Calculated properties

Ru in P63/mmc, free-standing 0.85 nm thick (0001) film, 4 atomic layers, 300 K, current along [11-20]; PBEsol on rescaled r2SCAN geometries (remark: not checked against measurements); ballistic electrical conductance per unit width with a rigid -0.2 eV shift of the Fermi level: 19.9 G₀/nm; ballistic electrical conductance per unit width with a rigid -0.1 eV shift of the Fermi level: 19.6 G₀/nm; ballistic electrical conductance per unit width with a rigid +0.1 eV shift of the Fermi level: 20.1 G₀/nm; ballistic electrical conductance per unit width with a rigid +0.2 eV shift of the Fermi level: 17.9 G₀/nm
wurtzite Al₀.₆₇Sc₀.₃₃N co-doped with Ca (2.08% of cation sites) and Ti (2.08% of cation sites), stress-free, one quasi-random Al30Sc16TiCaN48 cell; r2SCAN+rVV10 (remark: not checked against measurements); a: 3.283 Å; lattice constant c: 4.992 Å